DFT results

## free pair of neutral fluorine and arsenic atoms, lowest-energy electronic solution found, vs. two non-interacting atoms
scalar-relativistic r2SCAN results
remark: not checked against measurements
interaction energy (0.15 Å apart): 9933.3 eV
interaction energy (0.2 Å apart): 5701.6 eV
interaction energy (0.25 Å apart): 3655.2 eV
interaction energy (0.3 Å apart): 2418.7 eV
interaction energy (0.35 Å apart): 1636.1 eV
interaction energy (0.4 Å apart): 1140.0 eV

## O vacancy near the interface of the (001) face of monoclinic HfO2 on amorphous SiO2, interface 2 + 5.9 Å into m-HfO2, 3 hafnium neighbours
HISS results
remark: one site in one model; the same calculation in HSE06 missed its lab check
effective correlation energy U (charge +1): 0.44 eV
effective correlation energy U (charge 0): 1.34 eV
effective correlation energy U (charge -1): 0.21 eV

## gaseous PhNO2, name: nitrobenzene
ωB97M-V//ωB97X-D3(BJ) results
remark: not checked against measurements
vertical electron affinity: 0.58 eV
anion vertical detachment energy: 1.36 eV

## glassy InGaZnO4, Ga atom (with a share of the trapped electrons; neighbours O at 1.89 and 1.95 Å; H at 1.62 Å; nearest metal In at 2.61 Å; 1.59 Å from the defect) at an O vacancy holding one H (charge -1; as H on metal; the missing O was bonded to 1 In, 1 Ga and 1 Zn; nearest metals In at 1.5 Å, Ga at 1.6 Å, Ga at 2.6 Å, Ga at 3.5 Å and Ga at 3.6 Å)
r²SCAN results
remark: such values missed their lab check; a learned potential made the glass; the structure isn't a minimum in HSE06; metals trap two of the electrons, and in HSE06 such forms are almost never as stable as charge +1
quadrupole coupling C_Q of ⁷¹Ga: -23.2 MHz
field-gradient asymmetry η: 0.81

## Si, N–H defect pair (N_Si–H_i), charge 0, C3v symmetry, atom: the defect's N, with 3 Si and 1 H as neighbours
r²SCAN results
single-atom (Einstein) wavenumber (stiffest axis, with all other atoms held): 612 cm-1
single-atom (Einstein) wavenumber (middle axis, with all other atoms held): 603 cm-1
single-atom (Einstein) wavenumber (softest axis, with all other atoms held): 354 cm-1

## lead atom replacing selenium in a free-standing 2H-WSe2 monolayer
HSE06 results
remark: such sites, shapes and spins missed their lab check
net spin moment (charge +1): 1 μB
distance from the Pb atom to its nearest neighbour, W (charge +1): 3.12 Å
Bader charge of the Pb atom (charge +1): 0.62 e
net spin moment (charge 0): 2 μB
distance from the Pb atom to its nearest neighbour, W (charge 0): 3.05 Å
Bader charge of the Pb atom (charge 0): 0.46 e

## bare Ir(111), Cl atom (in Cl3OW; bonded to W, and to Ir of the surface; Cl-W 2.37 Å, Cl-surface Ir 2.45 Å) of reacted WOCl4 (split into Cl3OW (on Ir) and Cl (on Ir)), coverage 0.98 per nm²
RPBE ΔSCF on r2SCAN+rVV10 geometries results
remark: not checked against measurements; other products may be lower
core-level Cl 2p3/2 binding-energy shift (relative to Cl bonded to W in gaseous WOCl4, after adding the adsorbate-free surface's work function): -1.65 eV

## wet-etch step in which aqueous H2O2 breaks the Hf-O bond of the HfO2 cluster model Hf(OH)2F-OHf(OH)3 while keeping its own O-O bond, 3 extra explicit H2O, [etchant] = 1 M, incoming ligand coordinates to the metal first
LC-ωPBE-D3(BJ)/SMD//B3LYP-D4 results
remark: this method missed its lab check; the metal has fewer neighbors than in many solids, so may react far more easily than its film; the metal may hold too few waters; ωB97M-V's barriers on metals are below measured ones; forms with a further bridge, which can be much lower, were left out
Gibbs energy barrier at 25 °C (largest rise from the reactants or any minimum reached first): 56.8 kJ/mol
log10 of the Eyring rate per bond in s⁻¹ (25 °C, 1 mol/L of etchant): 2.8

## amorphous In-Ga-Zn oxide (In:Ga:Zn = 2:1:3), In atom (neighbours O at 2.04, 2.06, 2.07 and 2.08 Å; nearest metal In at 3.31 Å; 2.78 Å from the defect) at an O vacancy (charge +1; the missing O was bonded to 2 In, 1 Ga and 1 Zn; nearest metals In at 1.9 Å, Zn at 2.2 Å, Ga at 2.3 Å, In at 2.8 Å and Zn at 3.7 Å)
LAK on r2SCAN geometries results
remark: not checked against measurements; a learned potential made the glass; the isotropic part lacks core polarization; this form is never the stable one in HSE06
isotropic ¹¹⁵In hyperfine coupling: 30.9 MHz
principal ¹¹⁵In hyperfine value (smallest in size): 26.7 MHz
principal ¹¹⁵In hyperfine value (middle in size): 28.2 MHz
principal ¹¹⁵In hyperfine value (largest in size): 37.9 MHz

## interstitial C at the (8 -9 1 12)/(3 2 -5 -18) asymmetric grain boundary (64°) of hcp Ru, MLIP stability rank 21/106 (rank 1 most stable), solute coverage 0.8 atoms/nm²
LAK + Landauer transport results
remark: the same calculation in r2SCAN missed its lab check on pure metals' clean boundaries
specific resistance added to the clean boundary's: -0.002 fΩ m²
specific resistance: 0.697 fΩ m²
mean electron reflection probability (incident from the (8 -9 1 12) grain): 53.7 %
mean electron reflection probability (incident from the (3 2 -5 -18) grain): 55.7 %
Landauer conductance per area: 0.7849 ×10¹⁵ S/m²

## amorphous In-Ga-Zn-O (In:Ga:Zn = 4:1:1), In atom (bonded to 5 O; 3.99 Å from the defect) at an O vacancy (charge +2; the missing O was bonded to 1 In, 1 Ga and 2 Zn; nearest metals In at 2.3 Å, Zn at 2.4 Å, Zn at 2.5 Å, Ga at 3.1 Å and Zn at 3.2 Å)
r²SCAN results
remark: not checked against measurements; a learned potential made the glass; includes a lasting rearrangement of the glass; without the cell's charged background, about 0.2 eV higher per unit of positive charge; with the core hole its sign may differ
initial-state In 1s binding-energy shift (relative to its element's mean in the defect-free film): -0.23 eV
initial-state In 1s binding-energy shift (relative to the same atom without the defect): -0.06 eV

## the gas-phase dissociation dmp⁺ (rearranged) → (CH3)2NCH2CH2 + CH2⁺, parent molecule: 3-dimethylaminopropyl radical
ωB97M-V//ωB97X-D3(BJ) results
remark: not checked against measurements
dissociation energy at 0 K: 9.56 eV